ordered Hg₀.₇₅Cd₀.₂₅Te(100) (No. 215) was studied in r2SCAN+rVV10, where its γ_surf equals 0.2 J m⁻².
F₅NaO₂W(010) (No. 42) was studied in r2SCAN+U+rVV10, where its γ_surf equals 0.1 J m⁻².
Within DFT (r2SCAN), Al₂GeHf(110) (No. 139) is found to have a γ_surf of 1.3 J m⁻².
KO₃Te(121) (No. 79) was studied in DFT (r2SCAN) (remark: perhaps lowered by a distortion), where its γ_surf equals 0.4 J m⁻².
Within r2SCAN+rVV10, ordered FeSe₁.₅S₀.₅(001) (No. 4) (without spin polarization) is found to have a γ_surf of 1.2 J m⁻².
LaS(101̄1) (No. 194) was studied in DFT (r2SCAN), where its γ_surf equals 0.8 J m⁻².
As₂CdGe₃P₄Zn₂(011) (No. 43) was studied in DFT (r2SCAN), where its γ_surf equals 0.8 J m⁻².
Ca₃O₁₁Pb₂Si₃(011̄1) (No. 143) was studied in DFT (r2SCAN) (remark: may be polar), where its γ_surf equals 0.9 J m⁻².
Al₃Co(101̄2) (No. 194) (without spin polarization) was studied in DFT (r2SCAN), where its γ_surf equals 1.6 J m⁻².
The (100) surface of TaNb2HO3 (P4/mmm) was studied in DFT (r2SCAN), where its γ_surf equals 1.6 J m⁻².
Within DFT (r2SCAN), BO₈SiTaZr(100) (No. 119) is found to have a γ_surf of 0.9 J m⁻².
KO₁₂Sr₃Ta₄(112) (No. 123) was studied in DFT (r2SCAN), where its γ_surf equals 1.4 J m⁻².
Al₃Ge₁₀P₃(100) (No. 25) was studied in r2SCAN+rVV10 (remark: may be polar), where its γ_surf equals 1.3 J m⁻².
Within r2SCAN+rVV10, the (011) surface of CdZn2I6 (Fdd2) is found to have a γ_surf of 0.2 J m⁻².
Within DFT (r2SCAN), WC-type SZr(101̄0) is found to have a γ_surf of 1.6 J m⁻².
Al₂Mo₇Re₄Ru(001) (No. 123) was studied in DFT (r2SCAN), where its γ_surf equals 2.5 J m⁻².